Task: estimate the rev-vdW-DF2 result for the dissociation of adsorbed MoF<sub>5</sub> into adsorbed MoF<sub>4</sub> and F on C<sub>2</sub>H<sub>5</sub>-precovered Mo(110) (3.6 C<sub>2</sub>H<sub>5</sub> per nm²) (1.12 nm² cell).
Answer: Mo-F bond length in the transition state (breaking bond) 2.65 angstrom, magnitude of the TS imaginary frequency with the slab atoms held fixed 85 cm-1, transition-state net Bader charge of the adsorbate -1.98 e and ΔZPE‡ (forward) -0.02 eV